When O on N's site (0.9 Å outside the electrode's outer plane; nearest its centre are O at 0.0 Å, Hf at 2.1 Å and Ta at 2.2 Å) in a stack of amorphous HfO2 between TaN(001) electrodes with 4.8 more O per nm² is calculated with PBEsol on r2SCAN geometries (remark: atoms' shifts narrowly missed their lab check; one small model of the interface; the stack has a lower, rebuilt form), the defect-induced initial-state Ta 4f core-level shift for one atom 2.6 Å from the defect center is -0.08 eV, the defect-induced initial-state N 1s core-level shift for one atom 2.9 Å from the defect center is 0.01 eV, the defect-induced initial-state Ta 4f core-level shift for one atom 3.0 Å from the defect center is -0.27 eV, the defect-induced initial-state O 1s core-level shift for one atom 3.2 Å from the defect center is 0.11 eV, the defect-induced initial-state N 1s core-level shift for one atom 3.2 Å from the defect center is -0.11 eV and the change in N 1s binding energy on introducing the defect (initial-state model, 2-atom average at 3.4 Å from the defect centre) is 0.03 eV.